DFT results

InAlP2 (P-4m2) with Si on 6.25% of the Al sites (6.8×10²⁰ cm⁻³), ordered alloy, periodic array of neutral dopants, at the undoped r2SCAN lattice, no spin-orbit coupling by TASK on r2SCAN geometries (remark: the same calculation in HSE06 missed its lab check; the sampled k-points may miss some valleys) → Fermi level position with respect to the valence band edge (E_F − E_v) 2.630 eV, optical effective mass of electrons m*_opt 0.529 m_e, Drude plasma frequency 1.33 eV
gas-phase reaction Zr(OtBu)4 → Zr(OH)(OtBu)3 + Me2C=CH2 by ωB97M-V//PBE0-D3(BJ) (remark: not checked against measurements) → Δ_rG (298 K, 1 bar) 18 kJ/mol, Δ_rG (500 K, 1 bar) -22 kJ/mol
the intermediate in the aqueous oxidation of the Si-H bond of Si(OH)3-H by peracetic acid with HF, 3 further explicit waters, etchant at 1 mol/L, its parts already together, multistep oxidation; at this point: adduct by ωB97M-V/SMD//B3LYP-D4 → Wiberg bond order between the central Si and the leaving H 0.79, net atomic charge of the silicon centre from intrinsic atomic orbitals 1.64 e, IAO-derived partial atomic charge on the H being displaced -0.24 e
tetragonal (P42/nmc) Hf0.25Zr0.75O2 with Al on 12.5% of the cation sites and compensating vacancies on 3.12% of the O sites, stress-free, one quasi-random Zr21Hf7Al4O62 cell by r2SCAN+rVV10 (remark: the tetragonal cell is distorted, and is tetragonal only on average) → cell volume per cation 32.84 Å^3
a-Ga-Zn-O (cation ratio Ga:Zn = 5:1), Ga atom (bonded to 4 O; 2.38 Å from the defect) at an O vacancy (charge +2; the missing O was bonded to 3 Ga; nearest metals Ga at 1.8 Å, Ga at 2.0 Å, Ga at 2.4 Å, Ga at 3.2 Å and Ga at 3.2 Å) by HSE06 on r2SCAN geometries (remark: such values missed their lab check; a learned potential made the glass; the sign means little, as η is near 1) → gallium-71 quadrupolar coupling C_Q -15.4 MHz
SiO2(101) (α-cristobalite, 4.9 single silanols/nm²), band of the Si-O stretch of OH bonded to Si (mixed with the bend of OH bonded to Si; motion of the slab's own bonds; the lower in wavenumber of 2 such; 2 modes per cell) at the reacting site after the step Ru(chd)(CO)3 → Ru(chd)(CO)2* + CO (chd = 1,3-cyclohexadiene), 1.6 nm² surface cell by r2SCAN+rVV10 (remark: the product may have lower forms) → avg. bond length (stretching bonds) 1.628 Å, Cartesian force constant of the bonded pair projected onto the bond axis 26.6 eV/Å², contribution of the assigned motion to the band 53 %
diamond-cubic Ge, complex formed by substitutional C and substitutional Bi (C(Ge)–Bi(Ge)), at the measured lattice, charge -1, C3v symmetry, local vibrational mode: the highest of 2, 2-fold degenerate by r2SCAN (remark: the structure may be metastable in r2SCAN; may depend on the cell's size and k-points) → harmonic vibrational frequency 587 cm-1, harmonic frequency with ¹³C substituted for ¹²C at the defect C atom 565 cm-1
a-In-Zn-O (cation ratio In:Zn = 1:1), O atom (bonded to 2 In and 2 Zn; 3.38 Å from the defect) at interstitial H (charge -1; as a hydroxyl; nearest metals In at 2.2 Å, Zn at 2.3 Å, Zn at 2.3 Å, Zn at 2.5 Å and Zn at 2.8 Å) by r2SCAN (remark: not checked against measurements; a learned potential made the glass; it may ionize in a larger cell; metals trap two of the electrons, and in HSE06 such forms are almost never as stable as charge +1; without the cell's charged background, about 0.2 eV higher per unit of positive charge; with the core hole its sign may differ) → initial-state ΔBE(O 1s) vs. the O mean in the defect-free film -0.35 eV, initial-state contribution to the O 1s binding energy shift, referenced to the same atom with no defect present 0.08 eV
SiCl2* dissociation into SiCl* and Cl* on Si-terminated Mo3Si(110) with 14.8 preadsorbed F atoms per nm², supercell area of 1.35 nm² by rev-vdW-DF2 (remark: this method missed its lab check on clean surfaces' barriers; the surface itself rearranges; the layer rearranges into a lower form than its reference; the layer has a lower arrangement that the search missed; the barrier may be too high, as the path starts above the reactants' lowest state; counts from the reactant's rearranged layer; the top may be too high, as its layer is in a higher form than the reactant's; may include a further rebuilding of the surface; only an estimate, as no saddle converged) → forward activation barrier from the adsorbed reactant 1.22 eV
COOH on Rh(111) with 2.5 Me-amd nm⁻² preadsorbed, 1.57 nm² cell, Me-amd: N,N'-dimethylacetamidinate by RPBE//rev-vdW-DF2 (remark: the same calculation in rev-vdW-DF2 missed its lab check on clean surfaces) → formation energy E_f with respect to gaseous H2O, CH4 and H2 2.11 eV
hydroxylated (-111) facet of m-HfO2 bearing 2.3 terminal and 2.3 bridging OH groups plus 2.3 adsorbed H2O per nm², C atom (in C4F5; bonded to 2 C and F; C-C 1.33 to 1.43 Å, C-F 1.36 Å) of reacted hexafluorobutadiene (split into F (on Hf) and C4F5 (on O)), at a coverage of 0.76/nm² by r2SCAN on r2SCAN+rVV10 geometries (remark: other products may be lower) → Q_Bader of C (ground state) 0.82 e, C Bader charge (core-hole state, incl. hole charge) -0.57 e, ΔN_Bader of the adsorbate (core-hole state minus ground state, overestimates charge transfer) 0.17
monoclinic P21/c HfO2 with 12.5% cation-site Tb doping and 3.12% of O sites vacant for charge compensation, fully relaxed, single Hf28Tb4O62 SQS by HSE06 on r2SCAN+rVV10 geometries (remark: not checked against measurements; 4f levels left out) → theoretical band gap E_g (counting any defect levels) 5.31 eV
the reaction Co(acac)2* → Co(acac)* + acac* on Co/Si-terminated CoSi(100) precovered with 10.2 H per nm², 1.56 nm² cell, acac: acetylacetonate by r2SCAN+rVV10//rev-vdW-DF2 (remark: the same calculation in rev-vdW-DF2 missed its lab check on clean surfaces' barriers; the energy of spin polarization is rev-vdW-DF2's; DFT didn't follow the whole path; the slab's lower magnetic state isn't used; may be off by tenths of an eV, from the treatment of spin; may be bound too weakly, as this method favours another spin) → forward activation barrier from the adsorbed reactant 1.86 eV
wurtzite AlN in P63mc, B on Al's site next to Mg on Al's site, charge +1, Cs symmetry by RPBE at r2SCAN's lattice → smallest bond length r(B–N) at the defect centre 1.479 Å
O vacancy near the interface of SiO2 on relaxed Si0.25Ge0.75(001), 2-coordinate site (bonded to Si) in a-SiO2, 0.0 Å away from interface 1, electron chemical potential at the Si0.25Ge0.75 VBM, O2 molecules as reservoir by HSE06 (remark: one site in one model; not checked against measurements) → formation energy of the defect with charge q = 0 4.58 eV, formation energy of the defect with charge q = -1 7.89 eV, formation energy of the defect with charge q = -2 8.98 eV
amorphous InGaZnO4 surface with OH at an areal density of 6.9 nm⁻², B atom (in BClHO; bonded to O and Cl, and to O of the surface) of the adsorbed product of the step O-BCl2* + H2O → O-BCl(OH)* + HCl (earlier: BCl3 binds at O-H and loses Cl as HCl), at a coverage of 0.86/nm² by r2SCAN on r2SCAN+rVV10 geometries (remark: one small patch, and a learned potential made the glass; the surface is metastable, as it has a lower form; the product may have lower forms) → Q_Bader of B (ground state) 2.26 e, B Bader charge (core-hole state, incl. hole charge) 1.68 e, ΔN_Bader of the adsorbate (core-hole state minus ground state, overestimates charge transfer) 0.57
hydroxylated anatase TiO2(001), with 4.7 terminal OH per nm², Cl atom (in Cl3Ti; bonded to Ti, and to Ti of the surface) of the adsorbed product of the step O-H* + TiCl4 → O-TiCl3* + HCl, coverage 0.78 per nm² by HSE06 ΔSCF on r2SCAN+rVV10 geometries (remark: not checked against measurements; the real surface's full reconstruction is left out; the product may have lower forms) → Cl 2p3/2 core-level shift (CLS) from the line of Cl bound to Ti in gas-phase TiCl4 -1.96 eV
aqueous-phase scission of the silicon–oxygen bond in SiF3-OSi(OH)3 (a molecular model for SiO2) by HF, 2 additional explicit H₂O, etchant at 1 mol L⁻¹, alternative pathway (associative) rather than the lowest found by LC-ωPBE-D3(BJ)/SMD//B3LYP-D4 (remark: this method missed its lab check) → largest free energy barrier at 25 °C measured from the reactants or any preceding minimum 45.0 kJ/mol
Ta2N in P-31m, trigonal, Cd atom occupying a N lattice site (Cd(N)), most favorable crystallographically distinct site by optB86b-vdW on r2SCAN geometries (remark: not checked against measurements) → solution energy of Cd relative to bulk Cd and N2 10.28 eV
a-In-Zn-O (cation ratio In:Zn = 1:3), Zn atom (bonded to 3 O; to 4 O without the defect; 1.77 Å from the defect) at an O vacancy (charge 0; the missing O was bonded to 4 Zn; nearest metals Zn at 1.6 Å, Zn at 1.8 Å, Zn at 1.9 Å, Zn at 2.1 Å and Zn at 3.5 Å) by r2SCAN (remark: such values missed their lab check; a learned potential made the glass) → C_Q(⁶⁷Zn) 13.2 MHz, EFG asymmetry parameter η 0.56
amorphous indium gallium zinc oxide with an atomic ratio of In:Ga:Zn = 1:4:1, O atom (bonded to 1 In, 1 Ga and 1 Zn at 1.80 to 2.20 Å), quenched, defect-free, sample ID 6 by LAK on r2SCAN geometries (remark: such values missed their lab check; a learned potential made the glass) → ¹⁷O NMR quadrupolar coupling parameter C_Q -3.71 MHz
NiCl2(10-14) with one added NiCl2 unit, reaction Ni* + 2 Cl* + HBr(g) → NiClBr(g) + HCl(g) at the added Ni atom (originally bonded to 4 Cl), 1.44 nm² cell by HSE06-D3(BJ)//r2SCAN+rVV10 (remark: r2SCAN+rVV10 missed its lab check on which materials etch) → net reaction energy per atom removed 1.32 eV
interstitial H near the interface of GeO2 on Ge(111), 5.8 Å into the amorphous GeO2 from interface 1, bonded to 1 O at charge +1, bonded to 1 O at charge -1 by HSE06 (remark: one site in one model; shallow levels aren't counted; includes a wider rearrangement of the stack; its depth differs with its charge) → single stable charge state over the full range of E_F in the Ge gap 1 e
V_O near the a-SiO2/1L-MoS2 interface, interface 2, 3.2 Å into a-SiO2, site CN = 2 (Si), ε_F at VBM of ML-MoS2, μ set by the O2 molecule by HISS (remark: one site in one model; not checked against measurements) → formation energy of the defect with charge q = +1 7.00 eV, formation energy of the defect with charge q = 0 6.04 eV